With EAM (force field), we obtain for L10 PtPd (P4/mmm, tetragonal) a mixing energy relative to Pt and Pd in the Fm3̄m structure of 12.13 meV atom⁻¹.